crystal  symmetry  theory  result
orthorhombic SnS  Pnma, No. 62  r2SCAN+rVV10  principal EFG component Vzz at the Sn site -12.1 ×10²¹ V/m²; EFG asymmetry (Sn) 0.32; principal EFG component Vzz at the S site -3.78 ×10²¹ V/m²; EFG asymmetry (S) 0.23; size of the S NMR quadrupolar coupling CQ 6.34 MHz; highest S NQR frequency 3.19 MHz
rhombohedral potassium manganese tin bromide K2MnSnBr6  R-3, No. 148  r2SCAN+U+rVV10  conduction-band effective mass 0.86 m0
rhombohedral GeSbTe3  R-3, No. 148  r2SCAN+rVV10  elastic constant C15 -7.2 GPa
tetragonal lanthanum cobalt palladium germanide La2CoPd3Ge4  P4mm, No. 99  r²SCAN  average volume per atom 18.7 A^3/atom
tetragonal Ta4Nb3Rh intermetallic  P4/mmm, No. 123  r²SCAN  free-carrier plasma frequency 5.81 eV; root-mean-square Fermi velocity 4.72 ×10⁵ m/s; ρλ 7.45 ×10⁻¹⁶ Ω m²; min. plasma freq. 4.43 eV; plasma frequency along the direction where it is highest 6.39 eV; best-axis ρλ 6.16 ×10⁻¹⁶ Ω m²
monoclinic Ba2Ag2Al3 intermetallic  C2/m, No. 12  r²SCAN  calculated electronic band gap 0.00 eV
HgInGaCl4  C2/m  r2SCAN+rVV10  occupation n_5d per Hg atom 10; DOS-weighted average of E − E_VBM over occupied Hg 5d states -5.03 eV; occupation n_5s per In atom 1.9; DOS-weighted average of E − E_VBM over occupied In 5s states -2.37 eV; occupation n_5p per In atom 0.9; occupation n_4s per Ga atom 0.9
orthorhombic barium lutetium indium sulfide Ba2LuInS5  Cmc21, No. 36  r2SCAN+rVV10  occupation n_5p per Ba atom 6.0; DOS-weighted average of E − E_VBM over occupied Ba 5p states -11.65 eV; occupation n_5d per Lu atom 1.9; occupation n_4f per Lu atom 14; DOS-weighted average of E − E_VBM over occupied Lu 4f states -3.62 eV; occupation n_5s per In atom 0.9
tetragonal barium copper silver antimonide BaCuAgSb2  P4/nmm, No. 129  r2SCAN+rVV10  bulk elastic modulus 64 GPa
trigonal yttrium aluminum silicide YAl2Si2  P-3m1, No. 164  r²SCAN  mean atoms-in-molecules (AIM) charge on Y 1.63 e; mean atoms-in-molecules (AIM) charge on Al 1.81 e; mean atoms-in-molecules (AIM) charge on Si -2.63 e
Pd2Au5Ga  Pbam  r²SCAN  orbital-resolved DOS at EF for Pd 4d (eV⁻¹ per Pd atom) 0.24; orbital-resolved DOS at EF for Au 5d (eV⁻¹ per Au atom) 0.072; orbital-resolved DOS at EF for Ga 4s (eV⁻¹ per Ga atom) 0.12; orbital-resolved DOS at EF for Ga 4p (eV⁻¹ per Ga atom) 0.32
orthorhombic VPO4  Pnma, No. 62  r2SCAN+U  pressure derivative of the band gap -32.8 meV/GPa; calculated band gap volume deformation potential 2.19 eV; calculated volume deformation potential of the minimum direct band gap 1.88 eV; slope of ln(magnetic moment) vs. ln(volume) 0.05; bulk modulus of elasticity 66.9 GPa
orthorhombic Y2AlSn intermetallic  Amm2, No. 38  r²SCAN  mean imaginary part of the interband dielectric function from 800 to 2500 nm 19
monoclinic NbPd2Pt2 intermetallic  C2/m, No. 12  r²SCAN  ε″ (interband, 0.5 eV) 85; ε″ (interband, 0.75 eV) 67; ε″ (interband, 1 eV) 47; ε″ (interband, 1.25 eV) 30; ε″ (interband, 1.5 eV) 23; ε″ (interband, 2 eV) 37
Sr3Ga2S6  C2/c  r²SCAN  mean atoms-in-molecules (AIM) charge on Sr 1.58 e; mean atoms-in-molecules (AIM) charge on Ga 1.29 e; mean atoms-in-molecules (AIM) charge on S -1.22 e
monoclinic BaMg3Au intermetallic  P21/m, No. 11  r²SCAN  mean atoms-in-molecules (AIM) charge on Ba 1.08 e; mean atoms-in-molecules (AIM) charge on Mg 0.51 e; mean atoms-in-molecules (AIM) charge on Au -2.60 e
orthorhombic Mg2ZrPd intermetallic  Cmcm, No. 63  r²SCAN  minimum magnesium–palladium bond distance d_min 2.72 Å; minimum zirconium–palladium bond distance d_min 2.72 Å
monoclinic Ca3Pt4Zn7 intermetallic  C2/m, No. 12  r²SCAN  D(EF) 0.39 per eV per atom
rhombohedral gold mercury phosphide Au4HgP10  R3m, No. 160  r²SCAN  ε″ (interband, 3 eV) 13; ε″ (interband, 5 eV) 11
PdPt8Cu2  C2/m  r²SCAN  D(EF) 1.14 per eV per atom
triclinic C5H7N5O6  P-1, No. 2  r2SCAN+rVV10  occupation n_2p per C atom 2.1; DOS-weighted average of E − E_VBM over occupied C 2p states -6.15 eV; occupation n_1s per H atom 0.5; DOS-weighted average of E − E_VBM over occupied H 1s states -7.84 eV; occupation n_2p per O atom 4.6; DOS-weighted average of E − E_VBM over occupied O 2p states -3.26 eV
cubic sodium barium americium oxide NaBa4Am3O12  Im-3m, No. 229  HSE06  calculated electronic band gap 3.22 eV
Fe2Co  Cmmm  r2SCAN + spin-orbit coupling  orbital magnetic moment of cobalt with spins along c 0.062 μ_B; Co orbital moment for magnetization along the a axis 0.061 μ_B
hexagonal strontium antimonide SrSb  P63/mmc, No. 194  r2SCAN+rVV10  width of the hyperbolic region 1.47 eV; mean imaginary part of the interband dielectric function from 800 to 2500 nm 0.06